First-principles data

At the HSE06 on r2SCAN geometries level, an O atom (bonded to 2 In and 1 Ga; 2.55 Å from the defect) at an O vacancy holding one H (charge +1; as H on metal; the missing O was bonded to 1 In and 2 Zn; nearest metals Zn at 1.8 Å, In at 2.2 Å, Zn at 2.9 Å, Ga at 3.1 Å and Ga at 3.2 Å) in amorphous InGaZnO4 with a low mass density of 5.24 g cm⁻³ (remark: such values missed their lab check; a learned potential made the glass) shows a quadrupole coupling C_Q of ¹⁷O of 4.19 MHz.